Computed values

Tl$_{2}$Na$_{5}$Cl$_{7}$ (Cmmm, No. 65) | DD-r2SCANH with spin-orbit coupling | theoretical VBM–CBM gap: 3.9 eV
cubic perovskite ThBaO$_{3}$ | DFT-HSE06 | theoretical VBM–CBM gap: 4.6 eV
Tl$_{4}$CsI$_{5}$ (P4/mmm, No. 123) | DD-RSH-CAM with spin-orbit coupling | theoretical VBM–CBM gap: 2.3 eV
CuGdLi$_{8}$ (Pmma, No. 51) | DFT-r2SCAN | theoretical VBM–CBM gap: 0.0 eV